tungsten phosphide (110) (space group I4$_1$md, No. 109), 6.8 Å slab by PBE -> specific surface energy 1.89 J m⁻²
NiAs-type chromium antimonide (11-20), 3.9 Å slab by PBE (remark: doubtful: it includes the strain energy of another functional's geometry) -> specific surface energy 0.66 J m⁻²
alpha-NaFeO2-type potassium bismuth sulfide (11-20), 8.2 Å slab by PBEsol -> specific surface energy 0.36 J m⁻²
h-magnesium oxide (10-10) (space group P6$_3$/mmc, No. 194), 18.1 Å slab by PBE (remark: doubtful: it includes the strain energy of another functional's geometry) -> specific surface energy 1.05 J m⁻²; vs measured: MgO (Fm-3m): surface energy 1.2 J/m² (experimental)
Cu$_2$TlTe$_2$ (100) (space group I4/mmm, No. 139), 5.9 Å slab by r2SCAN -> specific surface energy 0.31 J m⁻²
PbSn$_3$O$_8$ (100) (space group Cmmm, No. 65), 6.8 Å slab by PBEsol -> specific surface energy 0.96 J m⁻²
BeZnO$_2$ (11-20) (space group P3m1, No. 156), 8.9 Å slab by rSCAN (remark: doubtful: it includes the strain energy of another functional's geometry) -> specific surface energy 0.70 J m⁻²
Ru$_2$GeSi (001) (space group P2$_1$, No. 4), 9.7 Å slab by PET-OMat-S (machine-learned potential) -> specific surface energy 2.02 J m⁻²
Al$_3$As$_2$Sb (100) (space group Imm2, No. 44), 6.2 Å slab by MACE-MPA-0 (machine-learned potential) -> specific surface energy 0.56 J m⁻²
A-gadolinium oxide (0001), 11.7 Å slab by PET-OMat-S (machine-learned potential) -> specific surface energy 0.70 J m⁻²
CoNiGeSi (100) (space group P2$_1$, No. 4), 4.5 Å slab by r2SCAN (remark: doubtful: it includes the strain energy of another functional's geometry) -> specific surface energy 1.40 J m⁻²
rutile hafnium oxide (100), 4.9 Å slab by MACE-MPA-0 (machine-learned potential) -> specific surface energy 1.11 J m⁻²
AlBN$_2$ (11-20) (space group R3m, No. 160), 8.5 Å slab by PET-MAD-S 1.6+D3(BJ) (machine-learned potential) -> specific surface energy 1.53 J m⁻²
TaInS$_2$ (11-20) (space group P-6m2, No. 187), 8.3 Å slab by PET-MAD-S 1.6 (machine-learned potential) -> specific surface energy 1.11 J m⁻²
half-Heusler TiNiSi (110), 3.9 Å slab by SevenNet-l3i5 (machine-learned potential) -> specific surface energy 1.87 J m⁻²
YPt$_2$Si$_2$ (100) (space group P4/nmm, No. 129), 6.3 Å slab by PET-MAD-S 1.6 (machine-learned potential) -> specific surface energy 1.47 J m⁻²
costibite cobalt antimony sulfide (010) (space group Pmn2$_1$, No. 31), 9.7 Å slab by PBE -> specific surface energy 1.22 J m⁻²
In$_2$AlSb$_2$As (100) (space group Imm2, No. 44), 8.8 Å slab by PET-OMat-S (machine-learned potential) -> specific surface energy 0.40 J m⁻²
Ga$_2$Al$_2$PN$_3$ (110) (space group Fmm2, No. 42), 11.9 Å slab by PBEsol (remark: doubtful: it includes the strain energy of another functional's geometry) -> specific surface energy 1.89 J m⁻²
Sc$_3$InAlN$_5$ (110) (space group I4mm, No. 107), 4.5 Å slab by PBE (remark: doubtful: it includes the strain energy of another functional's geometry) -> specific surface energy 0.89 J m⁻²
B2 ScRh (110), 13.5 Å slab by r2SCAN (remark: doubtful) -> specific surface energy 1.72 J m⁻²
Sr4SSe3 (space group R-3m), (10-10) surface, 6.3 Å film by RPBE (remark: doubtful: it includes the strain energy of another functional's geometry) -> specific surface energy 0.85 J m⁻²
In$_2$Ga$_3$PAs$_4$ (100) (space group I-4m2, No. 119), 6.1 Å slab by TPSS (remark: doubtful: it includes the strain energy of another functional's geometry) -> specific surface energy 0.57 J m⁻²
ZrTaC$_2$ (110) (space group P4/mmm, No. 123), 9.2 Å slab by PET-OMat-S (machine-learned potential) -> specific surface energy 1.33 J m⁻²